Computed values

HSE06 run on TeSe3O8 (space group No. 5) (remark: doubtful: it includes the strain energy of another functional's geometry) finished: TeO2–SeO2 mixing energy (P41212 endmembers as reference) = -13.83 meV atom⁻¹